DFT results

When p-type transport in BaSrYNbO6 (P-1) is calculated with r2SCAN+SOC, the Seebeck coefficient at 900 K (doping 1e+18 per cm³) is 887 μV/K, the Seebeck coefficient at 900 K (doping 1e+19 per cm³) is 688 μV/K, the Seebeck coefficient at 900 K (doping 1e+20 per cm³) is 490 μV/K and the Seebeck coefficient at 900 K (doping 1e+21 per cm³) is 292 μV/K.